Simulation summary

YSc4N5 (C2/m), (100) surface, 9.3 Å film / PBEsol / average nearest-neighbor distance ⟨d_NN⟩: 2.088 Å / height difference between the highest and lowest nuclei in the film: 7.823 Å / minimum atomic pair distance r_min: 2.005 Å